Task: estimate the DFT (PBEsol) result for the band of the Si-O stretch of OH bonded to Si (mixed with the motion of the slab's own bonds; the higher in wavenumber of 2 such; one mode per cell) at the reacting site before the step O-H* + SiPh(OMe)3 → O-SiPh(OMe)2* + MeOH on amorphous SiO2 surface carrying 4.1 × 10¹⁴ OH/cm² (1.5 nm² supercell) (remark: not checked against measurements; one small patch, and a learned potential made the glass).
Answer: IR intensity per cell with the field normal to the surface 52 km/mol

Task: estimate the r²SCAN+rVV10 result for the band of the Si-H stretch of SiH2 bonded to two Si (the lower in wavenumber of 2 such; one mode per cell) at the reacting site before the step H* + H* → H2(g) (with one atom from each of two neighbouring top atoms that aren't dimerised (SiH-H and GeH-H); each site atom also has an outer H) on H:Si(001)-2×1 (2.4 nm² supercell) (remark: not checked against measurements; this method's intensities are noisy on Si and Ge, and weak ones by twofold or more).
Answer: IR intensity per cell with the field normal to the surface 4.8 km/mol